Task: estimate the HSE06 ΔSCF on r2SCAN+rVV10 geometries result for a Hf atom (in C6H18HfN3; bonded to 3 N, and to 3 O of the surface) of the adsorbed product of the step O-H* + Hf(NMe2)4 → O-Hf(NMe2)3* + HNMe2 on hydroxylated monoclinic HfO2(001), with 7.6 bridging OH per nm² (coverage 0.95 per nm²) (remark: its lab check passed, but had no case like this; its calibration, in a metal, may not carry over; the product may have lower forms; less sure for a transition metal in a compound).
Answer: EB(Hf 4f7/2) (adsorbate-free surface E_vac = 0, calibrated to one experimental line) 20.57 eV

Task: estimate the ωB97M-V//ωB97X-D3(BJ) result for the electron-induced cleavage of a free Rh(CO)(PH3) molecule into neutral Rh(PH3), the CO⁺ fragment ion and 2 outgoing electrons (remark: not checked against measurements).
Answer: thermodynamic threshold (T = 0 K) 15.79 eV

Task: estimate the r2SCAN on r2SCAN+rVV10 geometries result for a surface N atom (bonded to 3 Si, and to Hf of the adsorbate; 2.1 Å below the adsorbate-free surface's top heavy atom) beside the adsorbed product of the step N-H* + HfCl4 → N-HfCl3* + HCl on amorphous Si3N4 surface with 4.3 NH2 and 4.3 NH groups per nm² (coverage 0.86 per nm²) (remark: one small patch, and a learned potential made the glass; the surface is metastable, as it has a lower form; the product may have lower forms).
Answer: ground-state QTAIM charge of N -2.28 e and net Bader charge of the core-ionized nitrogen atom, core-hole charge included -1.72 e

Q: What does ωB97M-V//r2SCAN+rVV10 give for AlMe3 adsorbed on amorphous SiO2 with 4.1 OH per nm² (coverage 0.69 per nm², intact) (remark: the same calculation in r2SCAN+rVV10 missed its lab check; one small patch, and a learned potential made the glass; counts from the monomer, though the vapour can be largely dimers; the surface is metastable, as it has a lower form; at best metastable, as a reacted form is lower in r2SCAN+rVV10)?
A: The electronic adsorption energy ΔE_ads, exothermic negative is -1.09 eV.

Task: estimate the harmonic transition-state theory on rev-vdW-DF2 result for the reaction SiClF2* → SiClF* + F* on Si-terminated Mo3Si(110) (remark: this method missed its lab check on barriers).
Answer: log10 of the forward rate constant in s⁻¹ at 200 °C 5.9, log10 of the forward rate constant in s⁻¹ at 300 °C 7.1, log10 of the forward rate constant in s⁻¹ at 400 °C 8.0 and base-10 logarithm of the per-site reverse rate constant in s⁻¹ at 300 °C and unit coverages 10.5

Q: What does HSE06-D3(BJ) on r2SCAN+rVV10 geometries give for one Ar atom on free-standing monolayer h-BN with a ten-atom hole (two fused rings) whose 8 rim atoms each carry one H (the relaxed defect's two sides differ, and one is called the upper, at the transition state for passing through)?
A: The calculated Γ-point band gap (94-atom sheet supercell) is 5.63 eV.

Q: What does B3LYP-D4/C-PCM with no outer waters give for [Pt(C6H5N3)(H2O)3]²⁺(aq) (square planar, singlet, ligand bound by 1 ring N, protonated at ring N; ligand, in any protonation state: benzotriazole)?
A: The Pt–N_ring bond distance is 1.983 Å, the shortest Pt–O(aqua) bond length is 2.041 Å and the Pt–H2O bond length (max) is 2.076 Å.

Task: estimate the HSE06 ΔSCF result for an O atom (bonded to 2 Si at 1.62 to 1.63 Å with an angle of 149°; 3.3 Å from the defect's centre; 0.6 Å into the amorphous SiO2 from the interface) at a Si dangling bond (backed by three Si, a centre of the Pb family) (charge 0; spin moment 1 μB; 1.1 Å into the Si from the interface) in a stack of SiO2 on (001) silicon (model 2) (remark: atoms' shifts narrowly missed their lab check; one small model of the interface; the mean of any spin-split line).
Answer: ΔEB(O 1s) referenced to the average line position inside the a-SiO2 layer without the defect -1.05 eV

Task: estimate the optB88-vdW//rev-vdW-DF2 result for the dissociation of adsorbed Ta(NH2)(HI) to adsorbed Ta(NH2) and HI on N-terminated ε-TaN(10-11) (remark: the same calculation in rev-vdW-DF2 missed its lab check).
Answer: ETS − EIS, with the adsorbed reactant as initial state 0.32 eV

Q: What does r2SCAN meta-GGA give for a Zn atom (bonded to 4 O; to 5 O without the defect; 1.98 Å from the defect) at an O vacancy (charge +2; the missing O was bonded to 1 In and 3 Zn; nearest metals Zn at 2.0 Å, Zn at 2.3 Å, In at 2.6 Å, Zn at 2.7 Å and Zn at 3.3 Å) in amorphous In-Zn oxide (In:Zn = 1:3) (remark: such values missed their lab check; a learned potential made the glass)?
A: The ⁶⁷Zn quadrupolar coupling constant C_Q is 21.9 MHz and the quadrupolar asymmetry parameter ηQ is 0.82.

Task: estimate the RPBE result for O adatom on clean Ir(111) (coverage 0.98 per nm²).
Answer: shortest bond length between an O atom of the adsorbate and an Ir atom of the surface 2.06 Å

Task: estimate the HISS result for O vacancy with added Cl near the amorphous Al2O3/amorphous InGaZnO4 interface (0.2 Å into the amorphous InGaZnO4 from interface 1) (remark: one site in one model; shallow levels aren't counted).
Answer: Fermi-level-independent charge state in the band gap of amorphous InGaZnO4 1 e

Task: estimate the r2SCAN meta-GGA result for Si on Rh's site paired with one Rh vacancy in RhSi (Pnma) (remark: not checked against measurements; a lower path may exist).
Answer: pressure derivative of the migration enthalpy, ∂Hm/∂p, for hops along c 5.8 Å^3, Vineyard attempt frequency along c 40 THz and modulus of the saddle-point imaginary phonon frequency for c-axis migration 2.8 THz

Task: estimate the HSE06 + transition-state theory with r2SCAN prefactors result for two H sitting in one O vacancy of amorphous In-Ga-Zn oxide having In:Ga:Zn = 2:1:2 (mean over sites) (remark: a learned potential made the glass; not checked against measurements; a larger cell would probably lower r2SCAN's barrier at some sites).
Answer: common logarithm of the lowest-barrier rate per second for one of two metal-bound H moving to form a hydroxyl, the other H staying on metal, q = 0, 100 °C -2.4, common logarithm of the lowest-barrier rate per second for one of two metal-bound H moving to form a hydroxyl, the other H staying on metal, q = 0, 250 °C 2.0 and common logarithm of the lowest-barrier rate per second for one of two metal-bound H moving to form a hydroxyl, the other H staying on metal, q = 0, 400 °C 4.6

Q: What does ωB97M-V/SMD//B3LYP-D4 give for the second transition state in the aqueous cleavage of the Si-O bond of Si(CH3)2(OH)-OSi(OH)3 (a cluster model of a low-k organosilicate) by HF (3 further explicit waters, etchant at 1 mol/L, associative path; at this point: Si-O breaks and H transfer)?
A: The Wiberg index of the scissile Si–O bond to the leaving group is 0.35, the IAO charge on the central Si atom is 1.71 e and the charge of the departing O atom in the intrinsic atomic orbital basis is -0.98 e.

Task: estimate the LAK on r2SCAN geometries result for a Zn atom (bonded to 3 O; to 4 O without the defect; 2.34 Å from the defect) at an O vacancy holding one H (charge +1; as H on metal; the missing O was bonded to 1 In, 1 Ga and 1 Zn; nearest metals Ga at 1.5 Å, Zn at 2.4 Å, In at 3.3 Å, Zn at 3.4 Å and Zn at 3.4 Å) in low-density a-InGaZnO4 (ρ = 5.24 g/cm³) (remark: such values missed their lab check; a learned potential made the glass).
Answer: ⁶⁷Zn quadrupolar coupling constant C_Q 51.5 MHz